DFT results

[r2SCAN meta-GGA] PbBi₆O₁₂ (space group P1̄): volume = 15.6 Å³ per atom
[r2SCAN meta-GGA] Cs₅SnP₃ (space group P2₁/c): calculated band gap = 1.11 eV
[HSE06 hybrid DFT] ordered Cd₀.₅Zn₀.₅Sb₂ (space group P2₁/c): calculated least direct gap = 0.94 eV
[r2SCAN meta-GGA] Li₃Pd (space group Fm3̄m): density = 3.65 g/cm³, energy above competing phases = 6 meV/atom, cohesive energy = 2.47 eV/atom, states at Fermi level = 0.25 per eV per atom